Simulation summary

Q: What does RPBE//rev-vdW-DF2 give for the reaction Hdmpd* → dmpd* + H* on Ru(10-11) (Hdmpd: 2,4-dimethyl-1,3-pentadiene, dmpd: 2,4-dimethylpentadienyl)?
A: The intrinsic activation energy of the surface step, from the adsorbed reactant is 0.47 eV and the ETS relative to the gas-phase reactant is -0.32 eV.

Task: estimate the r2SCAN+rVV10//rev-vdW-DF2 result for C2H6* → 2 CH3* on Mo(321) (remark: the same calculation in rev-vdW-DF2 missed its lab check).
Answer: intrinsic activation energy of the surface step, from the adsorbed reactant 1.56 eV and ETS relative to the gas-phase reactant 1.05 eV

Q: What does rev-vdW-DF2 give for cyclo[CCCH2CHCCHCHCH2]* → cyclo[CCCH2CHCCCHCH2]* + H* on Rh(211) (remark: this method missed its lab check)?
A: The intrinsic activation energy of the surface step, from the adsorbed reactant is 0.27 eV.

Q: What does r2SCAN+rVV10//rev-vdW-DF2 give for the reaction MoO2Cl2* → MoOCl2* + O* on Si-terminated tetragonal MoSi2(112) precovered with 8.1 Cl per nm² (1.24 nm² cell) (remark: the same calculation in rev-vdW-DF2 missed its lab check on clean surfaces' barriers; the surface itself rearranges; the layer rearranges into a higher form than its reference, and a lower one may exist; it may split as it lands; the layer has a lower arrangement that the search missed; may include a further rebuilding of the surface)?
A: The intrinsic activation energy of the surface step, from the adsorbed reactant is 0.13 eV.